| formula | space group | case | method | remark | result | experiment |
|---|---|---|---|---|---|---|
| BiS2 | C2/m | - | r2SCAN+D3(BJ) | - | cell volume per atom 27 A^3/atom | - |
| Sc2O3 | R3m | - | AM05 | doubtful: it includes the strain energy of another functional's geometry | relative energy vs. the C2/m polymorph 64.56 meV per atom | - |
| ZnHgSe2 | P-4m2 | - | PBEsol+U | - | cell volume per atom 26 A^3/atom | - |
| bromoform (CHBr3) | P6_3 | - | r2SCAN+D3(BJ) | - | cell volume per atom 24 A^3/atom | - |
| calcium lanthanum rhodium oxide (CaLa2RhO6) | R-3 | under biaxial strain of -1.5% in the (0001) plane | HSE06 | - | magnetic moment per atom 0.1 Bohr magnetons per atom | - |
| Hf4Ni4TlInSb2 | I-4 | - | HSE06 | - | calculated band gap 0.4 eV | - |
| SmOF | R-3m | - | r2SCAN | - | largest local magnetic moment (spin contribution) 4.836 Bohr magnetons | - |
| SrYCuS2Se | Cmcm | - | r2SCAN | - | conduction-band effective mass 0.72 m0 | - |
| W-Co-Pt-Ni compound W2CoPt2Ni | P4mm | - | r2SCAN | - | ρ 17.39 g/cm3; average nearest-neighbor distance 2.616 Å; length of lattice vector a 2.708 Å; unit-cell edge length c 11.40 Å; average distance from the W site to its 12 nearest neighbors 2.738 Å | - |
| wurtzite ZnS | P63mc | - | LAK | doubtful: it includes the strain energy of another functional's geometry | formation enthalpy -1.1 eV per atom | ZnS (phase not stated): formation enthalpy = -1.064 eV/atom (298 K) |
| Cs2InBiI6 | R3 | +2.25% shear strain between [1-100] and [0001] | B3LYP | doubtful: the cells may differ in a second way, such as a distortion that only some of them made, so their differences needn't come from the stated change | calculated minimum direct band gap 1.248 eV | - |
| Ba2CoZnO2S2 | P3m1 | - | HSE06 | - | largest local magnetic moment (spin contribution) 2.607 Bohr magnetons; median energy of optical excitations 8.155 eV | - |
| La2STeH2 | P-3m1 | - | HSE06 | - | cell volume per atom 20 A^3/atom | - |
| Eu-Ni-Sn compound EuNiSn3 | I4mm | (001) in-plane biaxial strain of +1.6%, no out-of-plane cell relaxation | PBEsol | - | average nearest-neighbor distance 2.678 Å; minimum distance from Sn to its nearest neighbors 2.454 Å; maximum first-shell bond length around tin 2.535 Å | - |
| strontium magnesium gallium arsenide (Sr2MgGa2As4) | C2/m | shear strain of +3% between the [100] and [010] directions | r2SCAN | - | average nearest-neighbor distance 2.637 Å; minimum distance from Mg to its nearest neighbors 2.739 Å; maximum first-shell bond length around magnesium 3.369 Å | - |
| Cs-Rb-Cu-Sn compound CsRb3Cu2Sn2 | Pm | - | PBEsol | - | average distance from the Cu site to its 2 nearest neighbors 2.490 Å | - |